Computed values

Formula	Space group	Case	Method	Result
Ni<sub>2</sub>Mg<sub>5</sub>LiO<sub>8</sub>	Immm, No. 71	double counting: following, bands: r2scan, kelvin: 600	r2SCAN+DMFT at 600 K, paramagnetic	paramagnet's largest lasting local moment along one axis by DMFT 1.88 μB; largest instantaneous local moment along one axis by DMFT 1.91 μB
Co<sub>4</sub>Mn<sub>2</sub>SiAs	P4/mmm, No. 123	-	DFT (r2SCAN)	largest atomic moment 3.35 μB; magnetisation 1.42 T; size of the spin polarisation at Fermi level 100 %; lead of parallel spins over the best other order 207 meV per magnetic atom